Relaxed structures from a DFT study of Al(CH3)2Cl2 adsorbed on Al-terminated NiAl(100)

They can include metastable forms and reference structures, such as a clean host or a free molecule. Learned potentials proposed many of the starting structures, and made any amorphous part.

A slab (Al49C2Cl2H6Ni36), relaxed in rev-vdW-DF2 with the first 48 atoms held:
95
Lattice="10.3862 0 0 -3.9947 9.5872 0 0 0 27.5" pbc="T T F"
Al 1.997 0.4 6
Al 5.992 1.198 6
Al -0.399 1.997 6
Al 3.595 2.796 6
Al 7.59 3.595 6
Al 1.198 4.394 6
Al 5.193 5.193 6
Al -1.198 5.992 6
Al 2.796 6.791 6
Al 6.791 7.59 6
Al 0.399 8.389 6
Al 4.394 9.188 6
Ni 0 0 7.44
Ni 3.995 0.799 7.44
Ni 7.989 1.598 7.44
Ni 1.598 2.397 7.44
Ni 5.593 3.196 7.44
Ni -0.799 3.995 7.44
Ni 3.196 4.794 7.44
Ni 7.19 5.593 7.44
Ni 0.799 6.392 7.44
Ni 4.794 7.19 7.44
Ni -1.598 7.989 7.44
Ni 2.397 8.788 7.44
Al 1.997 0.4 8.881
Al 5.992 1.198 8.881
Al -0.399 1.997 8.881
Al 3.595 2.796 8.881
Al 7.59 3.595 8.881
Al 1.198 4.394 8.881
Al 5.193 5.193 8.881
Al -1.198 5.992 8.881
Al 2.796 6.791 8.881
Al 6.791 7.59 8.881
Al 0.399 8.389 8.881
Al 4.394 9.188 8.881
Ni 0 0 10.321
Ni 3.995 0.799 10.321
Ni 7.989 1.598 10.321
Ni 1.598 2.397 10.321
Ni 5.593 3.196 10.321
Ni -0.799 3.995 10.321
Ni 3.196 4.794 10.321
Ni 7.19 5.593 10.321
Ni 0.799 6.392 10.321
Ni 4.794 7.19 10.321
Ni -1.598 7.989 10.321
Ni 2.397 8.788 10.321
Al 3.593 2.764 11.74
Al 0.394 8.379 11.736
Al 1.989 0.404 11.773
Al 6.012 1.182 11.771
Al -0.416 2.022 11.77
Al 7.598 3.632 11.793
Al 1.184 4.383 11.757
Al 5.234 5.206 11.763
Al -1.212 5.974 11.776
Al 2.82 6.789 11.755
Al 6.781 7.599 11.771
Al 4.375 9.195 11.767
Ni 3.235 4.747 13.092
Ni 10.351 0.037 13.233
Ni 4.02 0.76 13.239
Ni 5.576 3.162 13.175
Ni 0.803 6.391 13.197
Ni -1.607 7.98 13.202
Ni 7.999 1.683 13.296
Ni 1.574 2.393 13.25
Ni 4.843 7.191 13.284
Ni 2.338 8.718 13.253
Ni -0.774 4.006 13.376
Ni 7.183 5.739 13.405
Al 4.316 9.199 14.523
Al 2.053 0.423 14.604
Al 5.995 1.196 14.61
Al 3.597 2.788 14.582
Al 7.529 3.666 14.612
Al 1.303 4.415 14.582
Al 5.144 5.134 14.576
Al -1.148 6.025 14.635
Al 2.839 6.713 14.582
Al 0.379 8.358 14.6
Al -0.39 1.989 14.664
Al 6.794 7.75 14.771
H 5.782 6.852 16.636
Cl -0.316 7.2 16.611
C 6.52 7.639 16.893
Cl -0.448 1.654 16.98
Al -2.708 9.552 16.966
H 7.276 7.129 17.512
H 5.896 8.282 17.548
C 1.867 0.011 18.839
H 2.366 0.97 19.051
H -1.417 8.791 19.068
H -2.982 9.509 19.53

A slab (Al49C2Cl2H6Ni36), relaxed in rev-vdW-DF2 with the first 48 atoms held:
95
Lattice="10.3862 0 0 -3.9947 9.5872 0 0 0 27.5" pbc="T T F"
Al 1.997 0.4 6
Al 5.992 1.198 6
Al -0.399 1.997 6
Al 3.595 2.796 6
Al 7.59 3.595 6
Al 1.198 4.394 6
Al 5.193 5.193 6
Al -1.198 5.992 6
Al 2.796 6.791 6
Al 6.791 7.59 6
Al 0.399 8.389 6
Al 4.394 9.188 6
Ni 0 0 7.44
Ni 3.995 0.799 7.44
Ni 7.989 1.598 7.44
Ni 1.598 2.397 7.44
Ni 5.593 3.196 7.44
Ni -0.799 3.995 7.44
Ni 3.196 4.794 7.44
Ni 7.19 5.593 7.44
Ni 0.799 6.392 7.44
Ni 4.794 7.19 7.44
Ni -1.598 7.989 7.44
Ni 2.397 8.788 7.44
Al 1.997 0.4 8.881
Al 5.992 1.198 8.881
Al -0.399 1.997 8.881
Al 3.595 2.796 8.881
Al 7.59 3.595 8.881
Al 1.198 4.394 8.881
Al 5.193 5.193 8.881
Al -1.198 5.992 8.881
Al 2.796 6.791 8.881
Al 6.791 7.59 8.881
Al 0.399 8.389 8.881
Al 4.394 9.188 8.881
Ni 0 0 10.321
Ni 3.995 0.799 10.321
Ni 7.989 1.598 10.321
Ni 1.598 2.397 10.321
Ni 5.593 3.196 10.321
Ni -0.799 3.995 10.321
Ni 3.196 4.794 10.321
Ni 7.19 5.593 10.321
Ni 0.799 6.392 10.321
Ni 4.794 7.19 10.321
Ni -1.598 7.989 10.321
Ni 2.397 8.788 10.321
Al 6.792 7.586 11.741
Al 4.39 9.188 11.741
Al 2.003 0.426 11.776
Al 5.98 1.207 11.766
Al -0.378 2.013 11.776
Al 3.591 2.803 11.798
Al 7.593 3.593 11.78
Al 1.206 4.393 11.798
Al 5.171 5.176 11.774
Al -1.186 5.984 11.766
Al 2.789 6.764 11.774
Al 0.397 8.391 11.779
Ni 8.01 1.584 13.202
Ni 7.176 5.606 13.181
Ni 4.804 7.206 13.205
Ni -1.619 8.004 13.202
Ni 2.415 8.781 13.18
Ni 6.371 9.556 13.179
Ni 3.99 0.817 13.33
Ni 5.588 3.179 13.32
Ni -0.781 3.998 13.33
Ni 0.786 6.381 13.319
Ni 1.623 2.435 13.383
Ni 3.182 4.774 13.406
Al 1.947 0.363 14.598
Al 6.055 1.15 14.585
Al -0.414 1.937 14.598
Al 7.593 3.597 14.621
Al 5.234 5.234 14.59
Al -1.268 6.032 14.585
Al 2.818 6.846 14.59
Al 6.782 7.594 14.615
Al 0.4 8.393 14.621
Al 4.401 9.181 14.616
Al 3.63 2.783 14.7
Al 1.172 4.422 14.7
Cl 3.789 2.528 17.046
Cl 0.878 4.478 17.047
H 4.072 6.138 17.326
C 3.854 5.766 18.341
Al 2.765 4.146 18.356
H 4.824 5.591 18.837
H 3.35 6.583 18.883
H 1.518 2.313 19.66
C 2.125 3.191 19.932
H 2.964 2.836 20.551
H 1.503 3.841 20.567

A slab (Al49C2Cl2H6Ni36), relaxed in rev-vdW-DF2 with the first 48 atoms held:
95
Lattice="10.3862 0 0 -3.9947 9.5872 0 0 0 27.5" pbc="T T F"
Al 1.997 0.4 6
Al 5.992 1.198 6
Al -0.399 1.997 6
Al 3.595 2.796 6
Al 7.59 3.595 6
Al 1.198 4.394 6
Al 5.193 5.193 6
Al -1.198 5.992 6
Al 2.796 6.791 6
Al 6.791 7.59 6
Al 0.399 8.389 6
Al 4.394 9.188 6
Ni 0 0 7.44
Ni 3.995 0.799 7.44
Ni 7.989 1.598 7.44
Ni 1.598 2.397 7.44
Ni 5.593 3.196 7.44
Ni -0.799 3.995 7.44
Ni 3.196 4.794 7.44
Ni 7.19 5.593 7.44
Ni 0.799 6.392 7.44
Ni 4.794 7.19 7.44
Ni -1.598 7.989 7.44
Ni 2.397 8.788 7.44
Al 1.997 0.4 8.881
Al 5.992 1.198 8.881
Al -0.399 1.997 8.881
Al 3.595 2.796 8.881
Al 7.59 3.595 8.881
Al 1.198 4.394 8.881
Al 5.193 5.193 8.881
Al -1.198 5.992 8.881
Al 2.796 6.791 8.881
Al 6.791 7.59 8.881
Al 0.399 8.389 8.881
Al 4.394 9.188 8.881
Ni 0 0 10.321
Ni 3.995 0.799 10.321
Ni 7.989 1.598 10.321
Ni 1.598 2.397 10.321
Ni 5.593 3.196 10.321
Ni -0.799 3.995 10.321
Ni 3.196 4.794 10.321
Ni 7.19 5.593 10.321
Ni 0.799 6.392 10.321
Ni 4.794 7.19 10.321
Ni -1.598 7.989 10.321
Ni 2.397 8.788 10.321
Al 7.558 3.568 11.735
Al 5.175 5.158 11.741
Al -1.185 6.031 11.735
Al 6.816 7.621 11.741
Al 2.041 0.416 11.823
Al 5.951 1.183 11.814
Al -0.383 1.99 11.763
Al 3.596 2.75 11.823
Al 1.212 4.382 11.763
Al 2.787 6.797 11.762
Al 0.398 8.433 11.813
Al 4.386 9.194 11.762
Ni -0.843 4.024 13.096
Ni 7.188 5.594 13.083
Ni 4.831 7.166 13.114
Ni 0.004 0.009 13.246
Ni 7.993 1.597 13.23
Ni 3.189 4.787 13.245
Ni 0.802 6.389 13.23
Ni 5.566 3.167 13.327
Ni -1.58 8.024 13.326
Ni 2.4 8.787 13.348
Ni 1.615 2.384 13.36
Ni 3.985 0.806 13.816
Al -0.47 2.075 14.586
Al 7.605 3.667 14.557
Al 1.099 4.429 14.585
Al 5.254 5.239 14.569
Al -1.258 5.95 14.558
Al 2.88 6.751 14.591
Al 6.773 7.516 14.568
Al 4.463 9.126 14.591
Al 1.822 0.36 14.732
Al 6.155 1.224 14.679
Al 3.56 2.972 14.731
Al 0.44 8.229 14.679
Al 3.835 0.906 16.313
C 1.827 0.449 16.959
Cl 6.106 1.33 17.017
C 3.463 2.929 16.96
H 4.173 3.772 16.987
Cl 0.337 8.236 17.016
H -2.634 9.04 17.009
H 1.056 1.228 17.057
H 2.435 3.305 17.068
H 2.386 0.488 17.919
H 3.686 2.42 17.923

A slab (Al49C2Cl2H6Ni36), relaxed in rev-vdW-DF2 with the first 48 atoms held:
95
Lattice="10.3862 0 0 -3.9947 9.5872 0 0 0 27.5" pbc="T T F"
Al 1.997 0.4 6
Al 5.992 1.198 6
Al -0.399 1.997 6
Al 3.595 2.796 6
Al 7.59 3.595 6
Al 1.198 4.394 6
Al 5.193 5.193 6
Al -1.198 5.992 6
Al 2.796 6.791 6
Al 6.791 7.59 6
Al 0.399 8.389 6
Al 4.394 9.188 6
Ni 0 0 7.44
Ni 3.995 0.799 7.44
Ni 7.989 1.598 7.44
Ni 1.598 2.397 7.44
Ni 5.593 3.196 7.44
Ni -0.799 3.995 7.44
Ni 3.196 4.794 7.44
Ni 7.19 5.593 7.44
Ni 0.799 6.392 7.44
Ni 4.794 7.19 7.44
Ni -1.598 7.989 7.44
Ni 2.397 8.788 7.44
Al 1.997 0.4 8.881
Al 5.992 1.198 8.881
Al -0.399 1.997 8.881
Al 3.595 2.796 8.881
Al 7.59 3.595 8.881
Al 1.198 4.394 8.881
Al 5.193 5.193 8.881
Al -1.198 5.992 8.881
Al 2.796 6.791 8.881
Al 6.791 7.59 8.881
Al 0.399 8.389 8.881
Al 4.394 9.188 8.881
Ni 0 0 10.321
Ni 3.995 0.799 10.321
Ni 7.989 1.598 10.321
Ni 1.598 2.397 10.321
Ni 5.593 3.196 10.321
Ni -0.799 3.995 10.321
Ni 3.196 4.794 10.321
Ni 7.19 5.593 10.321
Ni 0.799 6.392 10.321
Ni 4.794 7.19 10.321
Ni -1.598 7.989 10.321
Ni 2.397 8.788 10.321
Al 1.202 4.395 11.742
Al -1.199 5.996 11.741
Al 1.994 0.401 11.779
Al 5.996 1.192 11.797
Al -0.421 1.981 11.775
Al 3.607 2.788 11.766
Al 7.583 3.569 11.775
Al 5.195 5.192 11.779
Al 2.803 6.818 11.774
Al 6.779 7.598 11.766
Al 0.422 8.405 11.774
Al 4.387 9.189 11.798
Ni 1.577 2.409 13.201
Ni -0.779 4.024 13.177
Ni 3.177 4.802 13.18
Ni 7.21 5.578 13.201
Ni 0.788 6.376 13.211
Ni -1.584 7.975 13.18
Ni 3.998 0.818 13.317
Ni 5.595 3.179 13.329
Ni 4.809 7.202 13.32
Ni 6.375 9.584 13.331
Ni 7.964 1.56 13.381
Ni 2.412 8.81 13.408
Al 1.995 0.397 14.623
Al -0.386 2.058 14.597
Al 3.53 2.846 14.586
Al 7.639 3.631 14.597
Al 1.19 4.399 14.614
Al 5.192 5.189 14.623
Al -1.19 5.987 14.614
Al 2.776 6.738 14.587
Al 6.862 7.549 14.588
Al 0.358 8.35 14.588
Al 5.955 1.214 14.698
Al 4.422 9.161 14.701
Cl 5.8 1.464 17.043
Cl 4.708 9.122 17.051
H 2.146 6.949 17.528
H 0.677 7.912 17.768
C 1.688 7.722 18.167
Al 2.766 9.352 18.299
H 1.562 7.276 19.169
H 7.919 1.536 19.762
C 7.319 0.633 19.953
H 6.447 0.934 20.555
H 3.93 9.543 20.575

A slab (Al49C2Cl2H6Ni36), relaxed in rev-vdW-DF2 with the first 48 atoms held:
95
Lattice="10.3862 0 0 -3.9947 9.5872 0 0 0 27.5" pbc="T T F"
Al 1.997 0.4 6
Al 5.992 1.198 6
Al -0.399 1.997 6
Al 3.595 2.796 6
Al 7.59 3.595 6
Al 1.198 4.394 6
Al 5.193 5.193 6
Al -1.198 5.992 6
Al 2.796 6.791 6
Al 6.791 7.59 6
Al 0.399 8.389 6
Al 4.394 9.188 6
Ni 0 0 7.44
Ni 3.995 0.799 7.44
Ni 7.989 1.598 7.44
Ni 1.598 2.397 7.44
Ni 5.593 3.196 7.44
Ni -0.799 3.995 7.44
Ni 3.196 4.794 7.44
Ni 7.19 5.593 7.44
Ni 0.799 6.392 7.44
Ni 4.794 7.19 7.44
Ni -1.598 7.989 7.44
Ni 2.397 8.788 7.44
Al 1.997 0.4 8.881
Al 5.992 1.198 8.881
Al -0.399 1.997 8.881
Al 3.595 2.796 8.881
Al 7.59 3.595 8.881
Al 1.198 4.394 8.881
Al 5.193 5.193 8.881
Al -1.198 5.992 8.881
Al 2.796 6.791 8.881
Al 6.791 7.59 8.881
Al 0.399 8.389 8.881
Al 4.394 9.188 8.881
Ni 0 0 10.321
Ni 3.995 0.799 10.321
Ni 7.989 1.598 10.321
Ni 1.598 2.397 10.321
Ni 5.593 3.196 10.321
Ni -0.799 3.995 10.321
Ni 3.196 4.794 10.321
Ni 7.19 5.593 10.321
Ni 0.799 6.392 10.321
Ni 4.794 7.19 10.321
Ni -1.598 7.989 10.321
Ni 2.397 8.788 10.321
Al 6.029 1.189 11.746
Al 3.563 2.778 11.729
Al 1.181 4.382 11.729
Al 5.198 5.231 11.748
Al 1.944 0.368 11.848
Al -0.395 1.938 11.795
Al 7.582 3.589 11.753
Al -1.209 6.007 11.759
Al 2.834 6.816 11.761
Al 0.389 8.391 11.766
Al 4.439 9.19 11.828
Al 6.791 7.654 11.857
Ni 4.043 0.818 13.106
Ni 5.519 3.2 13.146
Ni 3.176 4.753 13.109
Ni 0.834 6.416 13.143
Ni -0.799 3.958 13.178
Ni 7.174 5.617 13.227
Ni 7.996 1.583 13.334
Ni 1.565 2.382 13.274
Ni 2.415 8.797 13.287
Ni 4.872 7.248 13.391
Ni -1.625 7.961 13.378
Ni -3.866 9.523 14.066
Al 7.509 3.631 14.537
Al 1.236 4.448 14.536
Al 5.11 5.136 14.534
Al 5.932 1.252 14.575
Al 3.58 2.825 14.622
Al -1.113 5.905 14.551
Al 2.802 6.724 14.565
Al 0.445 8.362 14.621
Al 2.3 0.461 14.715
Al -0.435 2.151 14.656
Al 4.28 9.176 14.746
Al 6.856 7.333 14.942
Al 0.139 0.15 16.597
Cl -0.454 2.469 16.933
H 6.645 5.724 16.907
C 6.926 6.792 16.901
Cl 4.294 9.143 17.088
H -2.438 6.852 17.305
H 6.252 7.284 17.617
H -1.887 8.868 18.08
C 1.308 0.026 18.176
H 1.77 1.01 18.345
H -3.285 9.36 19.068
